Computed values

According to HISS, a vanadium dopant on an aluminum site in AlAs (μ_tot(q = 0) = 2 μB, μ_tot(q = -1) = 3 μB) (remark: such barriers missed their lab check, and real ones can be far lower) has a nonradiative electron capture barrier in the Marcus approximation, charge state 0 before capture of 0.28 eV and an Eb (Marcus), hole capture, q = -1 of 2.10 eV.
According to harmonic transition-state theory on r²SCAN+rVV10//rev-vdW-DF2, the reaction Mo((CH3)3CN)2(N(CH3)2)2* → Mo(CH3C(CH2)(CH3)N)((CH3)3CN)(N(CH3)2)2* + H* on Mo(321) precovered with 1.8 (CH3)3CN per nm² (lateral cell area: 1.67 nm²) (remark: the same calculation in rev-vdW-DF2 missed its lab check on clean surfaces' barriers; may be too fast, as any rise to the separated fragments isn't counted) has a log10 γ (reaction probability per gas-phase collision with the surface, no blocking by the layer, 300 °C) of 0.0.
According to ωB97M(2) with measured sublimation enthalpies and rev-vdW-DF2's formation energy of the solid, the reaction MoF5(g) + 27/4 SiH2I2(g) → MoSi2(s) + 1/4 SiF4(g) + 4 SiFI3(g) + 1/2 SiHI3(g) + 13/2 H2(g) (remark: the same calculation in ωB97M-V missed its lab check) has a reaction enthalpy at 298 K of -8.30 eV.
According to DFT (r2SCAN), brittle cleavage parallel to the (101̄4) crystallographic plane of CSi [P6₃mc] (Si/C-terminated surface pair of 4H, formed by parting adjacent atomic layers originally 0.16 Å apart) has a maximum local magnetic moment at a rigid opening of 1.05 Å of 0.35 μB, a maximum local magnetic moment at a rigid opening of 1.4 Å of 0.54 μB, a maximum local magnetic moment at a rigid opening of 1.9 Å of 0.72 μB, a maximum local magnetic moment at a rigid opening of 2.6 Å of 0.83 μB and a maximum local magnetic moment at a rigid opening of 3.6 Å of 0.85 μB.
At the r²SCAN+rVV10 level, the etch step (*O)SiF3 + H2O(g) → *OH + SiF3(OH)(g) (H2O breaking the last Si-O back bond; once the site has reacted with 3 HF) on bare siloxane-reconstructed α-quartz SiO₂(0001) (1.44 nm² slab model) (remark: this method missed its lab check on barriers) shows an E(TS) − E(adsorbed reactants) of 1.29 eV, a ΔETS vs. isolated reactants of 0.66 eV and a reverse barrier height measured from the adsorbed product state of 1.18 eV.
At the LAK on r²SCAN geometries level, a Zn atom (bonded to 4 O at 1.90 to 2.01 Å) in amorphous 1:1:2 indium-gallium-zinc oxide (pristine, quenched model 7) (remark: such values missed their lab check; a learned potential made the glass) shows a ⁶⁷Zn quadrupolar coupling constant C_Q of 13.2 MHz.
According to RPBE//r²SCAN+rVV10, the etch step (*Ge)(*GeH)2GeF + HCl(g) → (*GeH)2GeClF + *GeH (HCl breaking the Ge-Ge back bond) on Ge(110) with a single hydrogen atom chemisorbed on each first-layer germanium atom (1.36 nm² slab model) (remark: not checked against measurements) has a binding energy of the reactant to the surface (negative if bound) of -0.06 eV and a reaction energy from separated reactants to product of 0.13 eV.
According to hybrid DFT (HSE06), silver at an interstitial site (Agᵢ) in hexagonal GeO₂ (remark: a lower state may be missing; a less sure level; this method missed its lab check on levels) has a ZPL energy for electron capture by the +2 charge state of 4.69 eV, a reorganization energy for electron capture by the q = +2 defect of 1.07 eV, a mean phonon energy Eph for capture of an electron by the +2 charge state of 63 meV, a classical electron capture barrier for charge state +2 of 3.06 eV, an emission peak energy for radiative electron capture in charge state +2 of 3.62 eV and a 300 K emission peak width (FWHM) for capture of a CBM electron by the +2 charge state of 0.67 eV.
According to DFT (r2SCAN), the lanthanum-carbon pair (La(Hf)–C(O)) in polar orthorhombic HfO₂ [Pca2₁] (charge -1, at a 4-fold site of O, C1 symmetry, local vibrational mode: the only one, an asymmetric Hf-C-Hf stretch) (remark: its lab check passed, but had no case like this) has a harmonic isotope shift ν(¹³C) − ν(¹²C) for substitution of the defect C atom of -29.8 cm-1.
At the LAK on r²SCAN geometries level, an In atom (bonded to 6 O; 3.89 Å from the defect) at an O vacancy holding one H (charge +1; as H on metal; the missing O was bonded to 4 In; nearest metals In at 2.2 Å, In at 2.2 Å, In at 2.4 Å, In at 2.6 Å and In at 3.6 Å) in amorphous In-Ga oxide (In:Ga = 2:1) (remark: such values missed their lab check, which had only other elements; a learned potential made the glass) shows a C_Q(¹¹⁵In) of -115 MHz.
At the PBEsol ΔSCF on r²SCAN+rVV10 geometries level, a surface Si atom (bonded to Si and 2 Ge, and to Cl of the adsorbate; 0.6 Å below the adsorbate-free surface's top heavy atom) beside intact adsorbed Si2Cl6 on bare Si0.5Ge0.5(100), with buckled dimers (p(2×2)) (coverage 0.82 per nm²) (remark: its lab check passed, but had no case like this; one random arrangement of the alloy; at best metastable, as a reacted form is lower) shows a Si 2p3/2 binding energy (referenced to the vacuum level of the adsorbate-free surface, calibrated to one measured line) of 104.95 eV and a Si 2p3/2 CLS relative to the substrate component of 0.66 eV.
At the ωB97M-V/C-PCM//B3LYP-D4 level, the aqueous cleavage of the Y-O bond of Y(OH)2(H2O)-OY(OH)2(H2O) (a cluster model of Y2O3) by H3PO4 (3 further explicit waters, etchant at 1 mol/L, a path on which the metal first binds the new group) (remark: this method missed its lab check; in ωB97M-V/SMD it lies below a neighboring minimum, so is no barrier from that side; includes the metal's uptake of water; the metal may hold too few waters; forms with a further bridge, which can be much lower, were left out) shows a Gibbs energy change from the separated reactants to transition state 2 (formation of the Y–O bond accompanied by hydrogen transfer) at 25 °C of -175.8 kJ/mol and a ΔG‡ for Y-O bond cleavage via TS3 measured from the separated reactants at 25 °C of -173.2 kJ/mol.
According to hybrid DFT (HSE06), the platinum-arsenic pair (Pt(Si)–As(Si)) in Si (μ_tot(q = 0) = 1 μB, μ_tot(q = -1) = 2 μB) (remark: the spin is unsure; from an extrapolated curve; such barriers missed their lab check, and real ones can be far lower) has a classical barrier to hole trapping by the defect in charge state -1, from configuration-coordinate curves of 1.22 eV.
At the DFT (r2SCAN) level, Y at the Mo(001)/TiN(001) coincidence interface (0.79 nm² of interface per solute atom, surface cell ratio 8:9, relative rotation 45°, residual TiN strain -0.7% / -0.7%) (remark: not checked against measurements; an idealized interface, with no sites tried inside the TiN) shows an E_seg at the most favorable segregation site, relative to a substitutional site in bulk Mo (negative if bound) of -2.63 eV.
According to r²SCAN with semicore states, an O atom (bonded to 1 In and 2 Ga at 1.85 to 2.20 Å) in amorphous 2:3:1 indium-gallium-zinc oxide (pristine, quenched model 4) (remark: such values missed their lab check; a learned potential made the glass) has a ¹⁷O quadrupole coupling constant (C_Q) of -4.83 MHz.
At the r²SCAN ΔSCF level, a Zn atom (neighbours O at 1.92, 1.95 and 2.02 Å; H at 1.80 and 1.89 Å; nearest metal Ga at 3.11 Å; 1.79 Å from the defect) at an O vacancy holding two H (charge 0; as two H on metals; the missing O was bonded to 1 In, 1 Ga and 1 Zn; nearest metals Zn at 1.8 Å, Ga at 2.1 Å, In at 2.6 Å, Ga at 3.1 Å and Ga at 3.2 Å) in amorphous In-Ga-Zn oxide (In:Ga:Zn = 1:2:1) (remark: not checked against measurements; a learned potential made the glass) shows an EB(Zn 2p) − ⟨EB(Zn 2p, defect-free film)⟩ of -0.06 eV.
At the DFT (r2SCAN) level, an H interstitial near the HfO₂/GaN(0001) interface (0.1 Å inside GaN from interface 2, where its N face (0001̄) meets HfO₂, charge +1 geometry bonded to 1 N, charge -1 geometry bonded to 2 Hf) (remark: one site in one model; the same calculation in HSE06 missed its lab check) shows a (+1/-1) charge transition level above the VBM of GaN of 2.27 eV.
According to r²SCAN with semicore states, an O atom (bonded to 3 In and 1 Zn at 1.98 to 2.17 Å) in amorphous In-Ga-Zn oxide (In:Ga:Zn = 10:1:1) (defect-free, quenched sample 7) (remark: such values missed their lab check; a learned potential made the glass) has a ¹⁷O quadrupole coupling constant (C_Q) of 1.27 MHz.
At the RPBE//r²SCAN+rVV10 level, a neutral N atom on Si's site in Cl-passivated Si(110) (lateral cell area of 1.25 nm²) (remark: r2SCAN+rVV10 missed its lab check; includes the strain of a crowded layer) shows a sixth-to-top-layer segregation energy, site Cl evolved as ½ Cl₂ (negative = favourable) of -1.83 eV.
According to hybrid DFT (HSE06), Ge on La's site in hexagonal La2O3 [P-3m1] (net spin 0 μB at charge +1 and 1 μB at charge 0) (remark: one charge is never the lowest (negative U); from an extrapolated curve; such values missed their lab check) has an energy released on relaxing charge state 0 from the equilibrium geometry of charge state +1 to its own of 1.59 eV and a S (q = 0, from the q = +1 geometry) of 47.
At the r²SCAN ΔSCF on r²SCAN+rVV10 geometries level, a C atom (in CO; bonded to O, and to 3 Al of the surface) of the adsorbed product of the step Co(C5H5)(CO)* → Co(C5H5)* + CO* (earlier: CoCp(CO)2 dissociates at its bond to CO) on Al(111) (clean surface) (adsorption density 0.91 nm⁻²) (remark: not checked against measurements; the product may have lower forms) shows a C 1s binding energy plus the adsorbate-free surface's work function, minus the 1s binding energy of C bonded to O and Co in gas-phase CoCp(CO)2 of -4.27 eV, an initial-state part of the C 1s shift (relative to C bonded to O and Co in gaseous CoCp(CO)2, after adding the adsorbate-free surface's work function) of -0.58 eV and a final-state (screening) part of the C 1s shift (relative to C bonded to O and Co in gaseous CoCp(CO)2, after adding the adsorbate-free surface's work function) of -3.69 eV.
According to r²SCAN+rVV10, the band of the symmetric Zn-O stretch of O bonded to Al and three Zn (mixed with the motion of the slab's own bonds; one mode per cell) at the reacting site before the step AlMe2* → AlMe* + Me* (earlier: AlMe3 monomer dissociates at its bond to Me) on uncovered amorphous InGaZnO₄ (A_cell = 1.2 nm²) (remark: one small patch, and a learned potential made the glass) has a ⟨d⟩ of the stretching bonds of 1.980 angstrom and a bond-parallel Cartesian force constant k∥ between the two bonded atoms of 6.8 eV/Å².
At the hybrid DFT (HSE06) level, extra O atom at an interstitial site near the amorphous HfO₂/amorphous SiO₂ interface (depth 1.0 Å in a-HfO₂ from interface 2, q = +2: 2 Hf and 1 O neighbours, q = -2: 2 Hf and 1 Si neighbours) (remark: one site in one model; a metastable level; the defect moves or rebonds away from this site; this method missed its lab check; includes rebonding) shows a 1D configuration coordinate offset ΔQ, charge states 0/-1 of 5.5 amu^½ Å.
At the optB88-vdW//rev-vdW-DF2 level, MoO₂Br₂ adsorbed on Si-terminated Mo₃Si(110) precovered with 14.8 H per nm² (lateral cell area: 1.35 nm²) (remark: the same calculation in rev-vdW-DF2 missed its lab check on clean surfaces; the layer rearranges into a higher form than its reference, and a lower one may exist) shows a ΔE_ads (negative for stable adsorption) of -2.88 eV.